DFT results

When Cs$_6$MgS$_4$ (space group P6$_3$mc, #186) is calculated with r2SCAN+rVV10, the ground-state exciton binding energy including lattice screening is 0.2545 eV, the radius a$_X$ of the lowest-lying exciton (lattice polarisation included) is 5.3 Å, the relative drop in exciton E$_b$ due to ionic polarisation (lowest state, direct or indirect) is 36 % and the 90th-percentile phonon energy weighted by contribution to ionic screening is 39 meV.